First-principles data

According to DFT-r2SCAN, K3MnO4 in I-42m has a ΔH_f of -1.85 eV atom⁻¹.
According to DFT-r2SCAN, MnAc2O4 in I4/mmm (remark: doubtful) has a ΔH_f of -3.13 eV atom⁻¹.
At the DFT-r2SCAN level, V3Pt5 in Cmmm shows a ΔH_f of -0.53 eV atom⁻¹.
According to r²SCAN+D3(BJ), TiPt2Se6 in C2/m has a ΔH_f of -0.68 eV atom⁻¹.
At the DFT-r2SCAN level, TiAu2In in P4/mmm shows a ΔH_f of -0.35 eV atom⁻¹.
According to DFT-PBEsol, Ba4SnCl10 in I4/m has a ΔH_f of -2.31 eV atom⁻¹.
At the DFT (LDA) level, TaW6Nb in P4/mmm (remark: doubtful: it includes the strain energy of another functional's geometry) shows a ΔH_f of -0.07 eV atom⁻¹.
According to DFT-PBEsol, Li3MgRu4Zn4 in Cm has a ΔH_f of 0.07 eV atom⁻¹.